First-principles data

[r2SCAN+D3(BJ)-ATM+SOC] GaMg2Ag2Y2 (space group Cm): average DOS within approximately ±0.4 eV of the Fermi level = 0.578 states/eV per atom, ΔH_mix relative to Y2Ag2Ga3 (C2/m) and Y2Ag2Mg3 (C2/m) = 7.196 meV atom⁻¹
[HSE06] SnSi3CGe3 (space group Pmm2), neutral vacant C site (Va_C), 32-atom supercell: average DOS within approximately ±0.4 eV of the Fermi level = 0.167 states/eV per atom
[LDA] Ga2Mo2C (space group P63/mmc): average DOS within approximately ±0.4 eV of the Fermi level = 0.429 states/eV per atom
[r2SCAN+SOC] Cu2LaGeSi (space group I4mm), Bi-for-Si substitution (Bi_Si), 1 in every 5 substituted: average DOS within approximately ±0.4 eV of the Fermi level = 0.243 states/eV per atom